Calculated properties

Y₂MnGa₃ intermetallic [P6₃/mmc], (101̄0) facet, 14.3-Å-thick slab by optB88-vdW (remark: doubtful: it includes the strain energy of another functional's geometry) → surface formation energy 1.29 J/m^2
Cd₅S₃Se₂ [Imm2] by PET-OMAD-S+D3(BJ) (machine-learned potential) → atomic volume 25.3 Å^3/atom
SrAu₃Sn₃ intermetallic [Pmmn], (010) facet, 11.2-Å-thick slab by hybrid DFT (HSE06) (remark: doubtful: it includes the strain energy of another functional's geometry) → surface formation energy 0.72 J/m^2
Pb₃Cd₂S₅ (lead cadmium sulfide) [C2/m], neutral antisite cadmium on the lead sublattice (Cd_Pb) (site 2 of 2), simulation box of 30 atoms by DFT (r2SCAN) → average outward displacement of the defect's nearest neighbors -0.160 Å, largest atomic shift in the host crystal 0.176 Å